Simulation summary

DFT (PBEsol) run on InGaSe2 in P4/mmm finished: bulk modulus K = 61 GPa
PET-OMat-S (machine-learned potential) run on TiCuAl in I4mm, on the lattice of NiCuAl finished: bulk modulus K = 259 GPa
SevenNet-0 (machine-learned potential) run on tetragonal Sn₂Rb₂O₅ in P4/mmm finished: bulk modulus K = 76 GPa
DFT (PBE) run on Pb4Ga in I4/mmm finished: bulk modulus K = 39 GPa
DFT (PBEsol) run on antifluorite Li2S in Fm-3m (remark: doubtful) finished: bulk modulus K = 42 GPa [experiment: bulk modulus = 52 GPa]
MACE-MPA-0 (machine-learned potential) run on Cu2CdZn2O5 in R3m finished: bulk modulus K = 113 GPa
r2SCAN meta-GGA run on zinc-blende Si₀.₅Ge₀.₅ finished: bulk modulus K = 85 GPa
PET-OMAD-S (machine-learned potential) run on cubic AuLa in Pm-3m finished: bulk modulus K = 74 GPa
PET-OMat-S (machine-learned potential) run on NaLiIn2Se4 in C2221 finished: bulk modulus K = 25 GPa
PBE+D3(BJ) run on rhombohedral ZnGeN₂ in R3m finished: bulk modulus K = 156 GPa
PET-OMat-S (machine-learned potential) run on trigonal ordered Cd₀.₅Hg₀.₅Te in P3m1 finished: bulk modulus K = 31 GPa
PET-OMAD-S (machine-learned potential) run on tetragonal InTlSSe in P4/mmm finished: bulk modulus K = 57 GPa
DFT-LDA run on hexagonal AlB₃N₂P₂ in P-6m2 finished: bulk modulus K = 79 GPa
DFT (PBEsol) run on cubic Pd in Fm-3m (remark: doubtful) finished: bulk modulus K = 205 GPa [experiment: bulk modulus = 182 GPa (293 K)]
DFT (PBEsol) run on CsRbHfI6 in F-43m finished: bulk modulus K = 11 GPa
SevenNet-0 (machine-learned potential) run on MgTe in F-43m finished: bulk modulus K = 35 GPa
MACE-MPA-0 (machine-learned potential) run on tetragonal TiSnEu₂O₆ in P4/mmm finished: bulk modulus K = 164 GPa
r2SCAN meta-GGA run on hcp Ti finished: bulk modulus K = 120 GPa [experiment: bulk modulus = 108 GPa (polycrystal, annealed, commercial purity)]
PET-OMat-S (machine-learned potential) run on tetragonal Al₂CoCu in P4/mmm finished: bulk modulus K = 144 GPa
DFT (PBEsol) run on HfZn2Ga in P4/mmm finished: bulk modulus K = 119 GPa
EAM (force field) run on monoclinic Ni₂Co₂Fe₃ in Cm finished: bulk modulus K = 156 GPa
r2SCAN+rVV10 run on tetragonal Mg₄BaSi₃ in P4/mmm finished: bulk modulus K = 56 GPa
MACE-MPA-0 (machine-learned potential) run on tetragonal Ni₇Co₂Fe₂Cr in P-4m2 finished: bulk modulus K = 204 GPa
r2SCAN meta-GGA run on hexagonal AgBaAs in P6₃/mmc finished: bulk modulus K = 50 GPa
DFT (PBE) run on tetragonal Li₃Ge₂ in P4/mbm finished: bulk modulus K = 35 GPa
GFN1-xTB (tight binding) run on GeSn4 in R-3m finished: bulk modulus K = 60 GPa
MACE-MPA-0 (machine-learned potential) run on TaCo3 in Pm-3m, on the lattice of TaRu3 finished: bulk modulus K = 66 GPa
MACE-MPA-0 (machine-learned potential) run on orthorhombic PbGeSSe in Pmc2₁ finished: bulk modulus K = 27 GPa
PET-OMAD-S (machine-learned potential) run on hexagonal MoTiN₂ in P6₃/mmc finished: bulk modulus K = 305 GPa
DFT (PBEsol) run on monoclinic GaSc₅N₆ in C2/m finished: bulk modulus K = 212 GPa
DFT (PBEsol) run on tetragonal ordered Sn₀.₅Ge₀.₅Te in P4/mmm finished: bulk modulus K = 51 GPa
SevenNet-l3i5 (machine-learned potential) run on rhombohedral ordered InGa₀.₅Al₀.₅O₃ in R3 finished: bulk modulus K = 180 GPa